DFT results

When solid GeCl4 (molecular crystal, space group P21/c, 4 formula units per primitive cell) is calculated with rev-vdW-DF2, the mean bond length ⟨d(Ge–Cl)⟩ is 2.135 angstrom, the nearest Ge–Cl distance between neighboring molecules is 4.01 angstrom and the closest approach of chlorine atoms in different molecules is 3.68 angstrom.